the gas-phase reaction Co(iPr-amd)2 + H2O → Co(OH)(iPr-amd) + HiPr-amd, iPr-amd: N,N'-diisopropylacetamidinato by r²SCAN-D4//PBE0-D3(BJ) (remark: not checked against measurements) → ΔrH(298 K) 63.5 kJ/mol
gas-phase reaction Hacac → CH3C(O)CHCCH2 + H2O, Hacac: acetylacetone (enol) by PBE0-D3(BJ) (remark: not checked against measurements) → heat of reaction, ΔH, at 298 K 187.4 kJ/mol, ΔS at 298 K and 1 bar 159 J/(mol K)
gas-phase reaction CH3CH(CH3)NHCCH → CH3CHCH3 + CHCNH by CCSD(T)//PBE0-D3(BJ) (remark: not checked against measurements) → heat of reaction, ΔH, at 298 K 290.0 kJ/mol
gas-phase reaction Sc(iPr)3 → ScH(iPr)2 + propene by r²SCAN-D4//PBE0-D3(BJ) (remark: not checked against measurements) → ΔrH(298 K) 104.3 kJ/mol
gas-phase reaction CF3CHCHC(CF3)O → CF3CHCHCO + CF3 by ωB97M-V//PBE0-D3(BJ) (remark: not checked against measurements) → heat of reaction, ΔH, at 298 K 328.8 kJ/mol
the gas-phase ligand exchange Ga(CH3)3 + SiH2Cl2 → GaH(CH3)2 + SiHCl2CH3 by CCSD(T)//ωB97X-D3(BJ) (remark: not checked against measurements) → reaction enthalpy ΔHr (298 K) -21.3 kJ/mol
gas-phase ligand-exchange reaction GaF3 + Al(CH3)3 → Ga(CH3)F2 + Al(CH3)2F by PW6B95-D3(BJ)//ωB97X-D3(BJ) (remark: not checked against measurements) → reaction enthalpy ΔHr (298 K) -145.5 kJ/mol
the gas-phase oxidative addition CuCl + HCl → CuHCl2 by PW6B95-D3(BJ)//ωB97X-D3(BJ) (remark: the same calculation in ωB97M-V missed its lab check on transition metals' reaction enthalpies; a species has a lower, rearranged form; a species is a high-lying triplet, not what would really form) → reaction enthalpy ΔHr (298 K) 171.3 kJ/mol
gas-phase ligand exchange MoO2Cl2 + Al(N(CH3)2)3 → MoO2(N(CH3)2)Cl + Al(N(CH3)2)2Cl by PW6B95-D3(BJ)//ωB97X-D3(BJ) (remark: not checked against measurements) → reaction enthalpy ΔHr (298 K) -71.6 kJ/mol
the gas-phase reaction NiCp2 + H2 → NiCpH + CpH by CCSD(T)//PBE0-D3(BJ) (remark: not checked against measurements; a large T1 diagnostic; the program warned about an electronic state) → ΔrH(298 K) 195.3 kJ/mol
gas-phase reaction ScCp3 → ScCp2 + Cp by RPBE//PBE0-D3(BJ) (remark: not checked against measurements) → heat of reaction, ΔH, at 298 K 214.7 kJ/mol
gas-phase reaction PH2(OEt) → PH + EtOH by CCSD(T)//PBE0-D3(BJ) (remark: not checked against measurements) → ΔrH(298 K) 214.0 kJ/mol